DFT results

beta-PbO (Pbcm)
functional: optB86b-vdW
density: 9.49 g/cm³
energy above competing phases: -190 meV/atom
experiment: density = 9.6 g/cm³ (β, orthorhombic (massicot))

NaPt3O4 (No. 223)
functional: r2SCAN+rVV10
energy of formation: -0.9 eV/atom